Simulation summary

r2SCAN+U predicts that monoclinic KCuMg3V3O12 in C2/c has a B0 of 106 GPa.
r²SCAN gives rhombohedral RbLaO2 in R-3m an aa component of the lattice thermal conductivity tensor at 300 K (BTE with r2SCAN force constants) of 5.45 W m⁻¹ K⁻¹, a lattice thermal conductivity along the b axis at 300 K (BTE, r2SCAN) of 5.45 W m⁻¹ K⁻¹, a c-axis κ_lat at 300 K from first-principles Boltzmann transport (r²SCAN) of 2.36 W m⁻¹ K⁻¹, a phonon mean free path at 50% cumulative lattice thermal conductivity at 300 K (BTE, r2SCAN) of 10.9 nm, a mean κ_lat at 300 K with no phonon–isotope scattering (r2SCAN phonon BTE) of 4.43 W m⁻¹ K⁻¹ and a τ_4ph⁻¹/τ_tot⁻¹ for heat-carrying modes (r2SCAN-BTE, T = 300 K) of 14.1 %.
HSE06+D3 predicts that scheelite-type calcium selenate has a net magnetization of 0.0 μ_B/atom.
r²SCAN gives Si3As2O9 in P63/m a B0 of 29 GPa.
HSE06 predicts that tetragonal Sr3Ge2O7 in I4/mmm has a calculated lowest direct bandgap of 4.00 eV, a calculated band-gap energy (incl. SOC) of 3.44 eV, a ρ of 5.95 g/cm^3 and a ΔE vs. competing phases of 101 meV atom⁻¹.
an optimally tuned hybrid (PBE-based) predicts that zinc-blende ZnS in F-43m has a tuned SR EXX fraction of 31.5 % and a Wannier spread Ω of the orbital used for tuning of 2.07 Å².
a calculation of effective masses (r2SCAN on HSE06's structure, without spin-orbit coupling) predicts that tetragonal Mg2SnGeP4 in I-4 has an energy separation between the CBM and the opposite-spin conduction band edge of 0.00 eV, an interband spacing to the next-higher band at the electron band edge of 0.32 eV, a minimum energy spacing between the highest and second-highest valence bands near the band edge of 0.05 eV, a mh* along the lightest direction of 0.52 mₑ, an effective hole mass mh* along the direction of largest mass of 0.68 mₑ and an abs(Ev↑ − Ev↓) of 0.00 eV.
r2SCANh gives tetragonal Ag2HgSnTe4 in I-4 a calculated lowest direct bandgap of 0.56 eV, a ρ of 6.41 g/cm^3 and a ΔE vs. competing phases of -18 meV atom⁻¹.
r²SCAN gives tetragonal Al2GeSe in I-42d a maximum directional lattice thermal conductivity at 300 K from the Boltzmann transport equation with r2SCAN of 22.82 W m⁻¹ K⁻¹.
In experiments on Na2Te (Fm-3m), the formation enthalpy is -343.2 kJ/mol. r²SCAN gives antifluorite sodium telluride an E_f of -1.1 eV/atom.
Boltzmann equation in the hybrid HSE06, with Ba's mass set to 24 predicts that triclinic BaGa2SiSe6 in P1 (temperature: 300, mass of: Ba, mass: 24.0) has a relative coherence contribution to the lattice thermal conductivity at 300 K (BTE, HSE06, mass of one element modified) of 14.66 %, a four-phonon scattering fraction for heat-carrying phonons at 300 K (BTE, HSE06, one element's mass changed) of 11.1 %, a phonon mean free path at 50% cumulative lattice thermal conductivity at 300 K (BTE, HSE06, one element's mass changed) of 15.2 nm, a HSE06 phonon BTE thermal conductivity in the a direction at 300 K with a modified mass for one atomic species of 0.86 W m⁻¹ K⁻¹, a lattice thermal conductivity along the b axis at 300 K from the Boltzmann transport equation in HSE06 with the atomic mass of one element changed of 0.88 W m⁻¹ K⁻¹ and a lattice thermal conductivity along the c axis at 300 K (BTE, HSE06) with the atomic mass of one element altered of 0.91 W m⁻¹ K⁻¹.
r2SCAN+rVV10 gives SbAs3Te6 in Cm an average volume per atom of 31 Å3/atom.
r²SCAN gives the (31-1) surface of B4C in Cm (remark: may be polar) a specific surface energy of 3.2 J m⁻².
r²SCAN predicts that NiAuF6 in P-1 has an average volume per atom of 12 Å3/atom.
r²SCAN predicts that the (11-20) surface of rhombohedral Mn3CrSe6 in R-3 has a work function φ of 5.5 eV.
r²SCAN gives tetragonal Ti2NbHg in P4/mmm a net magnetization of 0.0 μ_B/atom.
perturbation theory (r2SCAN) predicts that orthorhombic Mg2VN3 in Cmc21 has an electronic contribution to the dielectric constant as entered in AMSET of 5.7.
r²SCAN gives the (100) surface of orthorhombic Sc2GeS4 in Pnma a valence band maximum below the vacuum level of 5.6 eV.
r²SCAN gives tetragonal Nd(HCO2)(SO4)·H2O in P41 (remark: 4f moments left out) a net magnetization of 0.0 μ_B/atom.
HSE06 predicts that orthorhombic Cu2SnSe2S in Cmc21 has a calculated E_gap of 0.6 eV.
r2SCAN+U gives Ti3O3N2 in Cmcm a calculated lowest direct bandgap of 2.14 eV.
r2SCAN+rVV10 gives triclinic Nb2SiTe4 in P-1 an aa component of the lattice thermal conductivity tensor at 300 K (BTE with r2SCAN force constants) of 18.58 W m⁻¹ K⁻¹, a lattice thermal conductivity along the b axis at 300 K (BTE, r2SCAN) of 3.25 W m⁻¹ K⁻¹, a c-axis κ_lat at 300 K from first-principles Boltzmann transport (r²SCAN) of 17.56 W m⁻¹ K⁻¹, a phonon mean free path at 50% cumulative lattice thermal conductivity at 300 K (BTE, r2SCAN) of 127.7 nm, a mean κ_lat at 300 K with no phonon–isotope scattering (r2SCAN phonon BTE) of 13.00 W m⁻¹ K⁻¹ and a τ_4ph⁻¹/τ_tot⁻¹ for heat-carrying modes (r2SCAN-BTE, T = 300 K) of 2.3 %.
r²SCAN gives rhombohedral MnZrO3 in R3c a modulus of elasticity in shear of 73 GPa and a Young's modulus of 193 GPa.
r²SCAN predicts that trigonal Mn4Fe2Ga3 in P-3m1 has a plasma frequency anisotropy ωp,mid/ωp,max along the principal axes of 1, a fraction of incident solar radiation absorbed by a flat surface of 42 %, a daylight transmittance at a film thickness of 10 nm of 30 %, a plasmonic FOM (−Re ε/Im ε) at 800 nm of 0.209, a reflectance at 800 nm of 56 % and a variation of reflectance R with polarisation at 800 nm of 10 points.